First-principles data

product complex of the gas-phase protolysis Ru(EtCp)(dmpd) + N2H4 → Ru(NH2NH)(EtCp) + Hdmpd, singlet; Hdmpd: 2,4-dimethyl-1,3-pentadiene, dmpd: 2,4-dimethylpentadienyl
functional: ωB97X-D3(BJ)
scissile Ru–C bond distance: 2.14 Å
Ru-C MBO (bond broken on reaction): 1.32
scissile H–N bond distance: 2.89 Å
H-N MBO (bond broken on reaction): 0.00
r_Ru–N (bond formed during the reaction): 2.04 Å
Mayer bond index of the Ru-N bond that the reaction creates: 1.28

gaseous Ru(CO)4(PMe3)
functional: PBE0-D3(BJ)
Ru-C bond distance, center to ligand: 1.921 Å
Ru-P bond distance, center to ligand: 2.353 Å
central Ru atomic charge from intrinsic atomic orbitals: 0.43 e
QTAIM charge on the central Ru: 0.59 e

the reactant complex of the gas-phase reaction Ru(dmpd)2 + Si(OH)4 → Ru(OSi(OH)3)(dmpd) + Hdmpd, singlet; second reactant: a molecular model of a silanol, in a model with no Si-H; surface modeled: silica; Hdmpd: 2,4-dimethyl-1,3-pentadiene, dmpd: 2,4-dimethylpentadienyl
functional: ωB97X-D3(BJ)
scissile Ru–C bond distance: 2.16 Å
Ru-C MBO (bond broken on reaction): 2.80
scissile H–O bond distance: 0.98 Å
H-O MBO (bond broken on reaction): 0.84
r_Ru–O (bond formed during the reaction): 3.76 Å
Mayer bond index of the Ru-O bond that the reaction creates: 0.00

the transition state of the gas-phase silylation Ru(dmpd)2 + SiH4 → Ru(SiH3)(dmpd) + Hdmpd, singlet path; Hdmpd: 2,4-dimethyl-1,3-pentadiene, dmpd: 2,4-dimethylpentadienyl
functional: ωB97X-D3(BJ)
interatomic distance R(Ru-C) of the cleaving bond: 2.17 Å
Mayer bond order of the scissile ruthenium–carbon bond: 1.97
interatomic distance R(H-Si) of the cleaving bond: 2.01 Å
Mayer bond order of the scissile hydrogen–silicon bond: 0.20
length of the forming Ru–Si bond: 2.38 Å
MBO(Ru···Si) for the bond being formed: 0.80

transition state of the gas-phase ligand exchange Ru(CH3)Cp(CO)2 + Si2H6 → RuHCp(CO)2 + CH3SiH2SiH3, reaction path with spin multiplicity 1
functional: ωB97X-D3(BJ)
interatomic distance R(Ru-C) of the cleaving bond: 2.32 Å
Mayer bond order of the scissile ruthenium–carbon bond: 0.48
interatomic distance R(Si-H) of the cleaving bond: 1.94 Å
Mayer bond order of the scissile silicon–hydrogen bond: 0.22
length of the forming Ru–H bond: 1.59 Å
MBO(Ru···H) for the bond being formed: 0.66

gaseous Ru(C2H4)⁺, quartet, cation of: (ethylene)ruthenium
functional: ωB97X-D3(BJ)
distance between the central Ru atom and a coordinating C atom: 2.186 Å

intermediate of the gas-phase reaction RuCp2 + Si(OH)3(Si(OH)3) → Ru(Si(OH)3)Cp + Si(OH)3(cyclo[CHCHCHCHCH]), singlet, whose only reacting bonds are the old Ru-C and the new Ru-Si; second reactant: a molecular model of an oxygen vacancy, which is an Si-Si bond; surface modeled: silica
functional: ωB97X-D3(BJ)
scissile Ru–C bond distance: 2.18 Å
Ru-C MBO (bond broken on reaction): 2.31
Si–Si distance (breaking bond): 2.99 Å
Si–Si Mayer bond order (breaking bond): 0.12
r_Ru–Si (bond formed during the reaction): 2.33 Å
Mayer bond index of the Ru-Si bond that the reaction creates: 0.87

gaseous RuMeF3, name: trifluoro(methyl)ruthenium
functional: ωB97X-D3(BJ)
remark: a ground state's spin is unsure
Ru–C distance: 2.002 Å
distance from the Ru centre to the nearest ligand F atom: 1.841 Å
maximum centre-to-ligand Ru–F distance: 1.846 Å
smallest C–Ru–F bond angle: 94 °
max. bond angle C-Ru-F: 97 °
F-Ru-F bond angle (min.): 98 °

transition state of the gas-phase reaction Ru(C2H5)Cp(CO)2 + Si(OH)4 → Ru(OSi(OH)3)(C2H5)(CO)2 + CpH, singlet path; second reactant: a molecular model of a silanol, in a model with no Si-H; surface modeled: silica
functional: ωB97X-D3(BJ)
remark: another of the model's groups binds in the highest saddle, which may lie too low
interatomic distance R(Ru-C) of the cleaving bond: 2.57 Å
Mayer bond order of the scissile ruthenium–carbon bond: 0.59
interatomic distance R(H-O) of the cleaving bond: 1.23 Å
Mayer bond order of the scissile hydrogen–oxygen bond: 0.39
length of the forming Ru–O bond: 2.15 Å
MBO(Ru···O) for the bond being formed: 0.35

transition state of the gas-phase reaction Ru(EtCp)(dmpd) + Si(OH)(NH2)3 → Ru(OSi(NH2)3)(dmpd) + EtCpH, singlet path; second reactant: a molecular model of a silanol on nitride; surface modeled: silicon nitride; EtCpH: 1-ethylcyclopentadiene, dmpd: 2,4-dimethylpentadienyl
functional: ωB97X-D3(BJ)
remark: another of the model's groups binds in the highest saddle, which may lie too low
interatomic distance R(Ru-C) of the cleaving bond: 2.43 Å
Mayer bond order of the scissile ruthenium–carbon bond: 0.80
interatomic distance R(H-O) of the cleaving bond: 1.23 Å
Mayer bond order of the scissile hydrogen–oxygen bond: 0.40
length of the forming Ru–O bond: 2.19 Å
MBO(Ru···O) for the bond being formed: 0.37

the gas-phase protolysis Ru(dmpd)2 + HCl → Ru(dmpd)Cl + Hdmpd, Hdmpd: 2,4-dimethyl-1,3-pentadiene, dmpd: 2,4-dimethylpentadienyl
functional: ωB97X-D3(BJ)
length of the reacting Ru–C bond in the first reactant: 2.15 Å
Mayer bond order of the reacting Ru-C bond in the first reactant: 2.79
Ru Hirshfeld charge (first reactant): 0.38 e
H–Cl interatomic distance for the bond undergoing reaction in the second reactant: 1.28 Å
second-reactant Mayer bond order for the H–Cl bond that undergoes reaction: 0.99

gaseous RuMe, name: methylruthenium
functional: ωB97X-D3(BJ)
Ru–C distance: 2.034 Å

intermediate of the gas-phase ligand exchange Ru(EtCp)2 + AlH3 → RuH(EtCp) + AlH2(EtCp), singlet, with both the reactant and the product bonds
functional: ωB97X-D3(BJ)
scissile Ru–C bond distance: 2.28 Å
Ru-C MBO (bond broken on reaction): 0.95
scissile Al–H bond distance: 1.79 Å
Al-H MBO (bond broken on reaction): 0.46
r_Ru–H (bond formed during the reaction): 1.67 Å
Mayer bond index of the Ru-H bond that the reaction creates: 0.47

gaseous RuCp2
functional: PBE0-D3(BJ)
Ru-C bond distance, center to ligand: 2.170 Å
central Ru atomic charge from intrinsic atomic orbitals: 0.59 e
QTAIM charge on the central Ru: 0.62 e

reactant complex of the gas-phase reaction Ru(EtCp)(dmpd) + Si(OH)4 → Ru(OSi(OH)3)(dmpd) + EtCpH, singlet; second reactant: a molecular model of a silanol, in a model with no Si-H; surface modeled: silica; EtCpH: 1-ethylcyclopentadiene, dmpd: 2,4-dimethylpentadienyl
functional: ωB97X-D3(BJ)
scissile Ru–C bond distance: 2.17 Å
Ru-C MBO (bond broken on reaction): 2.27
scissile H–O bond distance: 0.98 Å
H-O MBO (bond broken on reaction): 0.86
r_Ru–O (bond formed during the reaction): 3.53 Å
Mayer bond index of the Ru-O bond that the reaction creates: 0.00

the transition state of the gas-phase reaction Ru(C2H5)Cp(CO)2 + B(OH)(OSiH3)2 → Ru(OB(OSiH3)2)Cp(CO)2 + C2H6, singlet path, step 2 of 2; second reactant: a molecular model of boron's hydroxyl; surface modeled: silica
functional: ωB97X-D3(BJ)
scissile Ru–C bond distance: 2.85 Å
Ru-C MBO (bond broken on reaction): 0.22
scissile H–O bond distance: 2.18 Å
H-O MBO (bond broken on reaction): 0.00
r_Ru–O (bond formed during the reaction): 2.76 Å
Mayer bond index of the Ru-O bond that the reaction creates: 0.12

intermediate of the gas-phase ligand exchange Ru(C2H5)Cp(CO)2 + AlCl3 → Ru(C2H5)Cl(CO)2 + AlCpCl2, singlet, with both the reactant and the product bonds
functional: ωB97X-D3(BJ)
scissile Ru–C bond distance: 2.62 Å
Ru-C MBO (bond broken on reaction): 0.46
scissile Al–Cl bond distance: 2.19 Å
Al-Cl MBO (bond broken on reaction): 0.82
r_Ru–Cl (bond formed during the reaction): 2.48 Å
Mayer bond index of the Ru-Cl bond that the reaction creates: 0.45

product complex of the gas-phase reaction RuCp2 + SiH(NH2)3 → RuHCp + Si(NH2)3(cyclo[CHCHCHCHCH]), singlet; second reactant: a molecular model of a hydride on nitride; surface modeled: silicon nitride
functional: ωB97X-D3(BJ)
scissile Ru–C bond distance: 2.12 Å
Ru-C MBO (bond broken on reaction): 2.45
scissile Si–H bond distance: 2.59 Å
Si-H MBO (bond broken on reaction): 0.00
r_Ru–H (bond formed during the reaction): 1.57 Å
Mayer bond index of the Ru-H bond that the reaction creates: 0.77

transition state of the gas-phase protolysis RuCp2 + CH3OH → Ru(CH3O)Cp + CpH, reaction path with spin multiplicity 1
functional: ωB97X-D3(BJ)
interatomic distance R(Ru-C) of the cleaving bond: 2.15 Å
Mayer bond order of the scissile ruthenium–carbon bond: 1.39
interatomic distance R(H-O) of the cleaving bond: 1.34 Å
Mayer bond order of the scissile hydrogen–oxygen bond: 0.29
length of the forming Ru–O bond: 2.07 Å
MBO(Ru···O) for the bond being formed: 0.46

intermediate of the gas-phase silylation RuCp2 + SiH4 → Ru(SiH3)Cp + CpH, 2S+1 = 1, sole reacting bonds present: Ru–C (reactant side), Ru–Si (product side)
functional: ωB97X-D3(BJ)
scissile Ru–C bond distance: 2.13 Å
Ru-C MBO (bond broken on reaction): 1.78
scissile H–Si bond distance: 2.15 Å
H-Si MBO (bond broken on reaction): 0.17
r_Ru–Si (bond formed during the reaction): 2.34 Å
Mayer bond index of the Ru-Si bond that the reaction creates: 0.88

gas-phase reaction Ru(C2H5)Cp(CO)2 + Si(NH2)4 → Ru(NHSi(NH2)3)(C2H5)(CO)2 + CpH, second reactant: a molecular model of an amino group; surface modeled: silicon nitride
functional: ωB97X-D3(BJ)
length of the reacting Ru–C bond in the first reactant: 2.25 Å
Mayer bond order of the reacting Ru-C bond in the first reactant: 1.82
Ru Hirshfeld charge (first reactant): 0.33 e
H–N interatomic distance for the bond undergoing reaction in the second reactant: 1.01 Å
second-reactant Mayer bond order for the H–N bond that undergoes reaction: 0.95

gas-phase protolysis Ru(EtCp)2 + HI → Ru(EtCp)I + EtCpH, EtCpH: 1-ethylcyclopentadiene
functional: ωB97X-D3(BJ)
length of the reacting Ru–C bond in the first reactant: 2.16 Å
Mayer bond order of the reacting Ru-C bond in the first reactant: 2.42
Ru Hirshfeld charge (first reactant): 0.30 e
H–I interatomic distance for the bond undergoing reaction in the second reactant: 1.61 Å
second-reactant Mayer bond order for the H–I bond that undergoes reaction: 0.99

transition state of the gas-phase silylation Ru(EtCp)(dmpd) + SiH4 → Ru(SiH3)(dmpd) + EtCpH, singlet path; EtCpH: 1-ethylcyclopentadiene, dmpd: 2,4-dimethylpentadienyl
functional: ωB97X-D3(BJ)
interatomic distance R(Ru-C) of the cleaving bond: 2.09 Å
Mayer bond order of the scissile ruthenium–carbon bond: 1.65
interatomic distance R(H-Si) of the cleaving bond: 2.24 Å
Mayer bond order of the scissile hydrogen–silicon bond: 0.15
length of the forming Ru–Si bond: 2.36 Å
MBO(Ru···Si) for the bond being formed: 0.82

reactant complex of the gas-phase ligand exchange Ru(EtCp)(dmpd) + AlH3 → RuH(dmpd) + AlH2(EtCp), singlet; dmpd: 2,4-dimethylpentadienyl
functional: ωB97X-D3(BJ)
scissile Ru–C bond distance: 2.18 Å
Ru-C MBO (bond broken on reaction): 2.35
scissile Al–H bond distance: 1.61 Å
Al-H MBO (bond broken on reaction): 0.92
r_Ru–H (bond formed during the reaction): 3.44 Å
Mayer bond index of the Ru-H bond that the reaction creates: 0.04